{"compound": "HBr adsorbed on the clean, buckled-dimer Ge(100)-p(2×2) surface", "system": "coverage 0.78 per nm², reacted: split into Br (on Ge) and H (on Ge), 1 Br-H bond opened", "method": "r2SCAN+rVV10", "shortest bond from adsorbate Br to surface Ge [Å]": 2.35, "shortest bond from adsorbate H to surface Ge [Å]": 1.53}